crystal, symmetry, functional, remark, density of states N(E) averaged over approximately E_F ± 0.4 eV [states/eV per atom]
ZrTaNbN₃, No. 12, LDA, "doubtful: the cells may differ in a second way, such as a distortion that only some of them made, so their differences needn't come from the stated change", 0.359